Simulation summary

- InGa5N6 (Cm, no. 8): GLLB-SC mean electron mass 0.16 m_e
- ZrPtS4 (C2/m, no. 12), -1.6% uniaxial strain along [001]: SCAN mean electron mass 0.42 m_e
- ScAlN2 (R-3m), -1% biaxial strain in the (10-10) plane: DFT-PBEsol (remark: doubtful) mean electron mass 0.35 m_e
- Pb4SSeTe2, two-dimensional structure: rev-vdW-DF2 (remark: doubtful) mean electron mass 0.83 m_e
- Y2GaAlN4 (Pmm2, no. 25): DFT (LDA) mean electron mass 0.58 m_e
- PbSi4C5 (R3m, no. 160), -2.4% biaxial strain in the (0001) plane: DFT-PBE (remark: doubtful: the gap is so narrow that the bands may be inverted) mean electron mass 0.38 m_e
- La2YScO6 (P3m1): WC mean electron mass 1.60 m_e
- SiO2 (P6_422, no. 181): DFT-PBE mean electron mass 0.52 m_e; vs measured: SiO2 (amorphous): electron mass 0.5 m_e (film, tunnelling effective mass, thermally grown thin oxide, Fowler-Nordheim tunnelling)